## N2H4 adsorbed on bare hexagonal La2O3(0001), coverage 0.83 per nm², intact
r²SCAN+rVV10 results
adsorbate charge state from Bader charge analysis (net charge, electron gain negative): 0.02 e
adsorbate-induced shift of the vacuum level: -0.44 eV